Calculations on Sr3GeO (space group Pnma) (at 2 GPa) with DFT (PBEsol) yield a median of the optical transition energies of 1.734 eV.
With r²SCAN+rVV10, we obtain for W2Mo3Ni (space group Pmmm) a DOS within ~0.2 eV of E_F of 0.987 states/eV per atom.